Simulation summary

- RuAl (Pm-3m), randomly placed Al vacancies, 2.8 per 100 lattice sites, or 6% of the Al sites, begun with parallel moments: PBEsol (remark: relaxed without spin) theoretical density 8.06 g/cm3, volumetric strain with respect to the ideal crystal with an equal number of sites (error bar of at least 0.5 percentage points) -1.2 %
- scandium trialuminide (Pm-3m, cubic), Ir randomly substituted for Al, defect-to-lattice-site ratio 12.0:100, corresponding to 16% of the aluminum positions: PBEsol theoretical density 5.19 g/cm3, volumetric strain with respect to the ideal crystal with an equal number of sites (error bar of at least 0.5 percentage points) -3.1 %
- monoclinic (P21/c) Hf0.5Zr0.5O2 with Ga on 3.12% of the cation sites, Sc on 3.12% of the cation sites and compensating vacancies on 1.56% of the O sites, stress-free, one quasi-random Hf15Zr15GaScO63 cell: r2SCAN+rVV10 calculated density 7.775 g/cm3, effective polar phonon frequency ω_eff 344 cm-1
- copper dialuminide (I4/mcm, tetragonal), Cl randomly substituted for Al, defect-to-lattice-site ratio 2.9:100, corresponding to 4% of the aluminum positions: PBEsol (remark: many defects may have changed form on relaxing) theoretical density 4.43 g/cm3, volumetric strain with respect to the ideal crystal with an equal number of sites (error bar of at least 0.5 percentage points) 2.0 %
- CoSi2 (Fm-3m), randomly placed Sn atoms on Si sites, 5.8 per 100 lattice sites, or 9% of the Si sites: PBEsol theoretical density 5.54 g/cm3, volumetric strain with respect to the ideal crystal with an equal number of sites (error bar of at least 0.5 percentage points) 4.6 %
- aluminum (Fm-3m, cubic), Rh randomly substituted for Al, defect-to-lattice-site ratio 12.0:100: PBEsol theoretical density 3.91 g/cm3, volumetric strain with respect to the ideal crystal with an equal number of sites (error bar of at least 0.5 percentage points) -5.5 %
- t-HfO2:Ag (P42/nmc) with 6.25% Ag on the cation sublattice and 4.69% charge-compensating V_O on the O sublattice, zero external stress, random alloy modelled by one Hf30Ag2O61 SQS: r2SCAN+rVV10 (remark: the tetragonal cell is distorted, and is tetragonal only on average) calculated density 10.246 g/cm3, effective polar phonon frequency ω_eff 259 cm-1
- nickel monoaluminide (Pm-3m, cubic), P randomly substituted for Al, defect-to-lattice-site ratio 11.8:100, corresponding to 24% of the aluminum positions: PBEsol (remark: many defects may have changed form on relaxing; not fully relaxed) theoretical density 6.18 g/cm3, volumetric strain with respect to the ideal crystal with an equal number of sites (error bar of at least 0.5 percentage points) -0.3 %
- wurtzite GaN alloyed with Mg and Sn at 16.7% and 16.7% of the cation sites, respectively, zero external stress, random alloy modelled by one Ga32Mg8Sn8N48 SQS: r2SCAN+rVV10 calculated density 5.776 g/cm3, effective polar phonon frequency normal to the c axis 523 cm-1, effective frequency of polar phonons polarised along c 498 cm-1
- molybdenum (Im-3m, cubic), Cr randomly substituted for Mo, 25.0 defects per 100 lattice sites, initialized ferromagnetically: PBEsol (remark: from only two cells) theoretical density 9.88 g/cm3, volumetric strain with respect to the ideal crystal with an equal number of sites (error bar of at least 0.5 percentage points) -6.2 %
- solid Hf(C11H20N3)(iPr-guan)(NMe2)2 (C11H20N3 has SMILES CC(C)(C)n1ccn(C(C)(C)C)c1=[N-]), molecular crystal, space group P212121, 4 formula units per primitive cell, hypothetical, built from the Ti analogue's crystal structure with Ti swapped out: rev-vdW-DF2 calculated density 1.417 g/cm3, length of the shortest crystallographic axis 11.362 Å, intermediate unit cell dimension 14.369 Å, maximum cell length 18.121 Å
- polar orthorhombic (Pca21) HfO2 with Lu on 6.25% of the cation sites and compensating vacancies on 1.56% of the O sites, (111) film at 0% biaxial strain, one quasi-random Hf30Lu2O63 cell: r2SCAN+rVV10 calculated density 10.432 g/cm3, effective polar phonon frequency ω_eff 307 cm-1
- solid Li2(C10H18N3)2 (C10H18N3 has SMILES CN(C)Cc1ccc(CN(C)C)[n-]1), molecular crystal, space group P21/c, Z = 4 in the primitive cell: rev-vdW-DF2 calculated density 1.091 g/cm3, unit-cell length along the unique axis 9.690 Å
- Pca2_1 ZrO2:Mg with 3.12% Mg on the cation sublattice and 1.56% compensating plus 1.56% uncompensated V_O on the O sublattice, zero external stress, random alloy modelled by one Zr31MgO62 SQS: r2SCAN+rVV10 calculated density 5.902 g/cm3, effective polar phonon frequency ω_eff 303 cm-1
- tetragonal polymorph of Hf0.5Zr0.5O2 (P42/nmc) with 3.12% of its cation sites taken by Ba and 6.25% by Ta, zero external stress, random alloy modelled by one Zr15Hf14Ta2BaO64 SQS: r2SCAN+rVV10 (remark: the tetragonal cell is distorted, and is tetragonal only on average) calculated density 8.185 g/cm3, effective polar phonon frequency ω_eff 228 cm-1
- solid Bi(C15H39N4Si3) (C15H39N4Si3 has SMILES C[Si](C)(C)[N-]CCN(CC[N-][Si](C)(C)C)CC[N-][Si](C)(C)C), molecular crystal, space group R-3, 2 formula units per primitive cell: rev-vdW-DF2 calculated density 1.650 g/cm3, lattice constant a 16.072 Å, lattice constant c 15.350 Å, lowest optical phonon frequency at q = 0 28 cm-1
- wurtzite GaN alloyed with Be and Ge at 25% and 25% of the cation sites, respectively, zero external stress, random alloy modelled by one Ga24Be12Ge12N48 SQS: r2SCAN+rVV10 calculated density 5.588 g/cm3, effective polar phonon frequency normal to the c axis 566 cm-1, effective frequency of polar phonons polarised along c 551 cm-1
- solid Li(hmds)(C5H13NO) (C5H13NO has SMILES COCCN(C)C), molecular crystal, space group P21/c, 4 formula units per primitive cell, an ordered model of a disordered crystal: rev-vdW-DF2 calculated density 0.994 g/cm3, unit-cell length along the unique axis 12.757 Å
- Ru (P63/mmc), randomly placed Zn atoms on Ru sites, 12.0 per 100 lattice sites: PBEsol theoretical density 12.1 g/cm3, volumetric strain with respect to the ideal crystal with an equal number of sites (error bar of at least 0.5 percentage points) 0.2 %
- nickel monosilicide (Pnma, orthorhombic), Pd randomly substituted for Ni, defect-to-lattice-site ratio 3.1:100, corresponding to 6% of the nickel positions: PBEsol theoretical density 6.21 g/cm3, volumetric strain with respect to the ideal crystal with an equal number of sites (error bar of at least 0.5 percentage points) 1.4 %
- calcium monosilicide (Cmcm, orthorhombic), Si randomly substituted for Ca, defect-to-lattice-site ratio 6.2:100, corresponding to 12% of the calcium positions: PBEsol (remark: many defects may have changed form on relaxing) theoretical density 2.44 g/cm3, volumetric strain with respect to the ideal crystal with an equal number of sites (error bar of at least 0.5 percentage points) -1.7 %
- polar orthorhombic (Pca21) ZrO2 with La on 3.12% of the cation sites and H on 1.56% of the anion sites, stress-free, one quasi-random Zr31LaO63H cell: r2SCAN+rVV10 calculated density 6.032 g/cm3, effective polar phonon frequency ω_eff 306 cm-1
- tetragonal (P42/nmc) Hf0.5Zr0.5O2 with Sr on 3.12% of the cation sites and Ta on 6.25% of the cation sites, stress-free, one quasi-random Zr15Hf14Ta2SrO64 cell: r2SCAN+rVV10 (remark: the tetragonal cell is distorted, and is tetragonal only on average) calculated density 8.246 g/cm3, effective polar phonon frequency ω_eff 258 cm-1
- Ru48Si12N40 as a non-crystalline solid, generated by melt quenching: PBEsol (remark: some light atoms bonded to each other; not fully relaxed; a learned potential made the glass) mass per unit volume 7.87 g/cm3
- tungsten (Im-3m, cubic), S randomly substituted for W, defect-to-lattice-site ratio 12.0:100: PBEsol (remark: not fully relaxed) theoretical density 17.9 g/cm3, volumetric strain with respect to the ideal crystal with an equal number of sites (error bar of at least 0.5 percentage points) -1.2 %
- monoclinic HfO2, space group P21/c, with Sr on 3.12% and Ta on 6.25% of cation sites, zero external stress, random alloy modelled by one Hf29Ta2SrO64 SQS: r2SCAN+rVV10 calculated density 10.040 g/cm3, effective polar phonon frequency ω_eff 339 cm-1
- polar orthorhombic (Pca21) HfO2 with Si on 6.25% of the cation sites and Sn on 6.25% of the cation sites, stress-free, one quasi-random Hf28Si2Sn2O64 cell: r2SCAN+rVV10 (remark: the polar phase is strongly distorted) calculated density 9.826 g/cm3, effective polar phonon frequency ω_eff 280 cm-1
- solid Cr(C14H16)(CO)3 (C14H16 has SMILES C=C(C)CC1=C(C)Cc2ccccc21), molecular crystal, space group P21/c, Z = 4 in the primitive cell: rev-vdW-DF2 calculated density 1.447 g/cm3, unit-cell length along the unique axis 13.621 Å
- Pca2₁ HfO2 with Mg on 3.12% and W on 3.12% of the cation sites, zero external stress, random alloy modelled by one Hf30MgWO64 SQS: r2SCAN+rVV10 calculated density 10.364 g/cm3, effective polar phonon frequency ω_eff 307 cm-1
- solid CuTi2(OiPr)9Cl, molecular crystal, space group P-1, Z = 2 in the primitive cell: rev-vdW-DF2 calculated density 1.324 g/cm3
- solid Li(C17H35N4) (C17H35N4 has SMILES CCN(CC)CCN=C(C)C=C(C)[N-]CCN(CC)CC), molecular crystal, space group P-1, 4 formula units per primitive cell: rev-vdW-DF2 calculated density 1.077 g/cm3
- amorphous indium tin zinc oxide with In:Sn:Zn = 3:1:2: r2SCAN (remark: a learned potential made the glass; this method missed its lab check) density 6.55 g/cm³